With PBE0-D3(BJ)/SMD//B3LYP-D4, we obtain for the aqueous-phase reaction GeH(GeH3)(SiH3)-GeH3 + H2O (Ge–Ge cleavage, SiGe cluster model) (3 additional explicit water molecules, pure water, direct pathway without an adduct) (remark: this method missed its lab check) a free energy of the pre-reaction complex with respect to the isolated reactants at 25 °C of 18.5 kJ/mol, a Gibbs energy of the first transition state relative to the separated reactants (2 Ge-O bonds form and Ge-Ge breaks, 25 °C) of 180.3 kJ/mol, a G(intermediate) − G(separated reactants) at 25 °C (bond broken, new group on the center) of 174.6 kJ/mol and a Gibbs free energy of the product complex relative to the separated reactants at 25 °C of 54.8 kJ/mol.

Calculations on the aqueous Ge(OH)3-OGeH3 + H2O2 reaction (Ge–O cleaved, etchant O–O bond preserved, GeO2 cluster model) (explicit solvation by 3 further H2O, 1 mol dm⁻³ etchant, by an associative mechanism) with ωB97M-V/SMD//B3LYP-D4 (remark: this method missed its lab check) yield a free energy of the pre-reaction complex with respect to the isolated reactants at 25 °C of 20.1 kJ/mol, a Gibbs free energy of the first intermediate (adduct) relative to the separated reactants at 25 °C of 45.4 kJ/mol, a relative Gibbs energy of TS2 (hydrogen transfer, 25 °C, separated reactants as zero) of 55.4 kJ/mol, a ΔG(IM2) relative to isolated reactants (adduct, T = 25 °C) of 55.2 kJ/mol, an Int3 adduct free energy vs. free reactants (25 °C) of 37.4 kJ/mol and a relative Gibbs energy of TS4 (Ge-O bond breaking, 25 °C, separated reactants set to zero) of 46.9 kJ/mol.

Calculations on the oxidation of the Si–Ge bond in the SiGe cluster model Si(SiH3)2(OH)-GeH3 by HO2⁻ in water (reactants plus 3 explicit H2O, etchant conc. 1 M, multistep oxidative route) with ωB97M-V/C-PCM//B3LYP-D4 (remark: this method missed its lab check) yield a free energy of the pre-reaction complex with respect to the isolated reactants at 25 °C of 15.7 kJ/mol, a free energy ΔG of the reaction intermediate referenced to infinitely separated reactants (adduct, 25 °C) of -19.8 kJ/mol, a ΔG(isolated reactants → TS2) at 25 °C (Ge-O formation, Si-Ge and O-O cleavage and H transfer in TS2) of 5.9 kJ/mol and a Gibbs free energy of the product complex relative to the separated reactants at 25 °C of -447.6 kJ/mol.

With r2SCAN-D4/SMD//B3LYP-D4, we obtain for the aqueous cleavage of the Si-O bond of Si(OCH3)2(CH2OC(O)(C(CH3)(=CH2)))-OCH3 by acid hydrolysis with H3O⁺ (explicit solvation by 3 further H2O, 1 mol dm⁻³ etchant, by an associative mechanism) (remark: this method missed its lab check; probably too high, as the hydronium must stay beside the bond) a free energy of the pre-reaction complex with respect to the isolated reactants at 25 °C of 7.1 kJ/mol, a free energy of TS1 (Si–O formation with H transfer) relative to the isolated reactants at 25 °C of 63.1 kJ/mol, a Gibbs free energy of the first intermediate (adduct) relative to the separated reactants at 25 °C of 53.6 kJ/mol, a ΔG(IM2) relative to isolated reactants (adduct, T = 25 °C) of 52.0 kJ/mol, a free-energy change from the separated reactants to the second transition state (Si–O bond scission accompanied by hydrogen transfer) at 25 °C of 60.2 kJ/mol and a Gibbs free energy of the product complex relative to the separated reactants at 25 °C of 4.2 kJ/mol.

Calculations on the oxidative attack of CH3C(O)OOH on the Ge–H bond of the SiGe model cluster Ge(SiH3)2(OH)-H in aqueous solution (microsolvated by 3 additional waters, 1 mol/L etchant, concerted oxidation) with LC-ωPBE-D3(BJ)/SMD//B3LYP-D4 (remark: this method missed its lab check) yield a free energy of the pre-reaction complex with respect to the isolated reactants at 25 °C of 20.7 kJ/mol, an activation free energy ΔG‡ with respect to the isolated reactants for Ge–H/O–O cleavage and Ge–O/H–O formation with 2 H transferred at 25 °C of 147.4 kJ/mol and a Gibbs free energy of the product complex relative to the separated reactants at 25 °C of -368.2 kJ/mol.

Calculations on HF2⁻ attack on the germanium model cluster GeH(GeH3)2-H in water with cleavage of the Ge–H bond (explicit solvation by 4 extra waters, 1 molar etchant, direct channel, not via an adduct) with LC-ωPBE-D3(BJ)/SMD//B3LYP-D4 (remark: this method missed its lab check) yield a free energy of the pre-reaction complex with respect to the isolated reactants at 25 °C of 25.4 kJ/mol, a Gibbs energy of activation Δ‡G from separated reactants (germanium–fluorine bond formation, germanium–hydrogen bond cleavage and hydrogen transfer, T = 25 °C) of 137.3 kJ/mol and a Gibbs free energy of the product complex relative to the separated reactants at 25 °C of 26.0 kJ/mol.

Calculations on the aqueous cleavage of the Si-O bond of Si(OH)3-OH by HF with acetic acid (3 more waters included explicitly, 1 mol dm⁻³ etchant with its components already associated, proceeds associatively) with ωB97M-V/C-PCM//B3LYP-D4 (remark: this method missed its lab check) yield a free energy of the pre-reaction complex with respect to the isolated reactants at 25 °C of 31.3 kJ/mol, a ΔG‡(TS1) vs. separated reactants (Si–F formation, 25 °C) of 54.8 kJ/mol, a Gibbs free energy of the first intermediate (adduct) relative to the separated reactants at 25 °C of 36.3 kJ/mol, a ΔG(IM2) relative to isolated reactants (adduct, T = 25 °C) of 14.0 kJ/mol, an Int3 adduct free energy vs. free reactants (25 °C) of 13.9 kJ/mol and a G(TS3, Si-O breaking) − ΣG(isolated reactants) at 25 °C of 21.3 kJ/mol.

With r2SCAN-D4/SMD//B3LYP-D4, we obtain for SiH3-H oxidation at the Si-H bond (oxidant: H2O2, solvent: water) (microsolvated by 3 additional waters, 1 mol/L etchant, concerted oxidation) (remark: this method missed its lab check) a free energy of the pre-reaction complex with respect to the isolated reactants at 25 °C of 24.4 kJ/mol, a relative free energy of the TS (Si-H and O-O cleavage with Si-O and H-O formation, separated reactants = 0, 25 °C) of 99.3 kJ/mol and a Gibbs free energy of the product complex relative to the separated reactants at 25 °C of -400.8 kJ/mol.